| Crystal | Symmetry | Theory | Result |
|---|---|---|---|
| hexagonal MgRh$_{6}$P$_{4}$ | P-6m2, no. 187 | r2SCAN meta-GGA | resistivity times mean free path along worst axis 24.5 ×10⁻¹⁶ Ω m² |
| rhombohedral CsAgRu$_{2}$O$_{8}$ | R-3, no. 148 | r2SCAN meta-GGA | resistivity times mean free path along worst axis 127 ×10⁻¹⁶ Ω m²; spin polarisation of current 100 % |
| tetragonal Sr$_{2}$TiRuO$_{6}$ | P4/mmm, no. 123 | r2SCAN meta-GGA | resistivity times mean free path along worst axis 588 ×10⁻¹⁶ Ω m²; spin polarisation of current -100 % |
| monoclinic Sr$_{2}$PtAu | P2$_{1}$/m, no. 11 | r2SCAN meta-GGA | resistivity times mean free path along worst axis 36.6 ×10⁻¹⁶ Ω m² |
| orthorhombic Nb$_{3}$Ru$_{4}$Sn | Pmma, no. 51 | r2SCAN meta-GGA | resistivity times mean free path along worst axis 17.2 ×10⁻¹⁶ Ω m²; spin polarisation of current 5 % |
| monoclinic La$_{2}$PtAu | P2$_{1}$/m, no. 11 | r2SCAN meta-GGA | resistivity times mean free path along worst axis 15.6 ×10⁻¹⁶ Ω m² |
| tetragonal TaVMn$_{2}$ | P4/mmm, no. 123 | r2SCAN meta-GGA | resistivity times mean free path along worst axis 17.5 ×10⁻¹⁶ Ω m² |
| hexagonal Y$_{3}$Mg$_{3}$RhZn$_{2}$ | P-62m, no. 189 | r2SCAN meta-GGA | resistivity times mean free path along worst axis 18.5 ×10⁻¹⁶ Ω m² |
| orthorhombic Zr$_{2}$Ni$_{3}$Si$_{4}$ | Cmce, no. 64 | r2SCAN meta-GGA | resistivity times mean free path along worst axis 37.2 ×10⁻¹⁶ Ω m² |
| tetragonal YHf$_{2}$Pd$_{9}$ | P4/mmm, no. 123 | r2SCAN meta-GGA | resistivity times mean free path along worst axis 40.6 ×10⁻¹⁶ Ω m² |
| monoclinic La$_{3}$Ga$_{2}$Si$_{4}$ | C2/m, no. 12 | r2SCAN meta-GGA | resistivity times mean free path along worst axis 25.4 ×10⁻¹⁶ Ω m² |
| rhombohedral Ni$_{3}$Se$_{2}$ | R32, no. 155 | r2SCAN meta-GGA | resistivity times mean free path along worst axis 18.4 ×10⁻¹⁶ Ω m² |
| tetragonal MgTa$_{2}$Pd$_{9}$ | I4/mmm, no. 139 | r2SCAN meta-GGA | resistivity times mean free path along worst axis 39.5 ×10⁻¹⁶ Ω m² |
| tetragonal Sr$_{2}$Pt$_{4}$GeSi$_{3}$ | P-4m2, no. 115 | r2SCAN meta-GGA | resistivity times mean free path along worst axis 48.9 ×10⁻¹⁶ Ω m² |
| monoclinic MgAu$_{8}$Zn$_{2}$ | C2/m, no. 12 | r2SCAN meta-GGA | resistivity times mean free path along worst axis 14.6 ×10⁻¹⁶ Ω m² |
| orthorhombic SrAg$_{2}$Al$_{10}$ | Fmmm, no. 69 | r2SCAN meta-GGA | resistivity times mean free path along worst axis 17.9 ×10⁻¹⁶ Ω m² |